DFT results

rev-vdW-DF2 gives BCl2/Ir(111) a minimum bond length from adsorbed-species boron to surface iridium of 2.15 Å, a minimum bond length from adsorbed-species chlorine to surface iridium of 2.46 Å and a max. Cl-B bond length (adsorbate) of 1.93 Å.